Calculated properties

rev-vdW-DF2+SOC gives BaMnAs (P4/nmm) a net magnetic moment of 0.6 μB per atom.

DFT-LDA gives LiMgCoPb (F-43m) (same cell size and shape as LiMgPtPb) a net magnetic moment of 0.2 μB per atom.

r2SCAN meta-GGA predicts that MgCoO2 (Pmmm) has a net magnetic moment of 0.0 μB per atom.

optB88-vdW gives nickel hexachlorostannate (R-3) a net magnetic moment of 0.2 μB per atom.

WC predicts that MoBiF6 (R-3) has a net magnetic moment of 0.4 μB per atom.

Measurements on Co0.6Ni0.4 (alloy, Fm-3m) find a saturation moment per atom of 1.33 μB. DFT-LDA predicts that Co3Ni2 (P-3m1) (remark: doubtful) has a net magnetic moment of 0.1 μB per atom.

WC predicts that MnAl2Ga (P6_3/mmc) (udud magnetic order) has a net magnetic moment of 0.0 μB per atom.

r2SCAN-L gives VCrMnGe (F-43m) (-1.2% uniaxial strain along [110]) (remark: doubtful) a net magnetic moment of 0.5 μB per atom.

MS1 gives MoRuIrO6 (P3m1) (-2.4% biaxial strain in the (0001) plane) a net magnetic moment of 0.2 μB per atom.

vdW-DF-cx predicts that Sr2FeTaO6 (P4/mmm) (+1% isotropic strain within the (001) plane) has a net magnetic moment of 0.4 μB per atom.

DFT (PBEsol) predicts that Fe3Co2Pt6Ni (Amm2) (under 4.5 GPa) has a net magnetic moment of 1.3 μB per atom.

r2SCAN meta-GGA gives ordered ReSnS3.5Se0.5 (P3m1) a net magnetic moment of 0.4 μB per atom.

r2SCAN meta-GGA predicts that μ-Mo6Co7 has a net magnetic moment of 0.9 μB per atom.

rev-vdW-DF2+U predicts that ZnNiO2 (R3m) (parallel spins) has a net magnetic moment of 0.5 μB per atom.

DFT (PBEsol) gives BaRuGeO6 (P312) a net magnetic moment of 0.2 μB per atom.

r2SCAN meta-GGA gives YMn3Ga9 (C2/m) (under uniaxial strain of -1.5% in the [001] direction) a net magnetic moment of 0.7 μB per atom.

DFT (PBEsol) gives CdMn3Se2Te2 (R3m) (same cell size and shape as CdZn3Se2Te2) a net magnetic moment of 1.8 μB per atom.

r2SCAN meta-GGA gives MnRhCoSi (F-43m) a net magnetic moment of 1.3 μB per atom.

MS0 gives MnCoFe2 (P4/mmm) (under uniaxial strain of +1.5% in the [001] direction) a net magnetic moment of 1.8 μB per atom.

DFT (PBEsol) predicts that Ba2IrZnO6 (Fm-3m) has a net magnetic moment of 0.3 μB per atom.

DFT (PBEsol) gives SrB2MnO6 (R-3) (spins parallel) a net magnetic moment of 0.3 μB per atom.

DFT (PBEsol) gives MnNi4Ge6 (I-42m) a net magnetic moment of 0.3 μB per atom.

r2SCAN meta-GGA predicts that Fe3PdNi12 (P4/mmm) (sheared by +3% between the [001] and [110] axes) has a net magnetic moment of 1.1 μB per atom.

HSE06 hybrid DFT predicts that MnFe4Pt3Pd4 (Pmmm) (same cell size and shape as MnFe4Pt3Ni4) has a net magnetic moment of 1.7 μB per atom.

r2SCAN meta-GGA gives MgCoAu2B (P4/mmm) (same cell size and shape as MgCoCu2B) a net magnetic moment of 0.2 μB per atom.

vdW-DF predicts that Ti2Si2O7 (C2/m) (under uniaxial strain of +2.25% in the [010] direction) has a net magnetic moment of 0.2 μB per atom.

DD-RSH-CAM gives Fe-langasite Sr3Fe3Si2NbO14 (++− spin pattern) a net magnetic moment of 0.2 μB per atom.

vdW-DF-cx gives Ni2MnFe (Pmm2) a net magnetic moment of 1.3 μB per atom.

PBE+U predicts that MnFeV3O10 (C2/m) has a net magnetic moment of 0.0 μB per atom.

r2SCAN meta-GGA predicts that RuIr2Co (Pmmm) (spins up-up-down) has a net magnetic moment of 0.1 μB per atom.

HSE06 hybrid DFT predicts that Hf2TiO5 (Cmc2_1) has a net magnetic moment of 0.2 μB per atom.

HSE06 hybrid DFT predicts that strontium iron tungstate (Fm-3m) (ferromagnetic) (remark: doubtful: the run may have ended in a false, metastable or unconverged electronic or spin state) has a net magnetic moment of 0.0 μB per atom.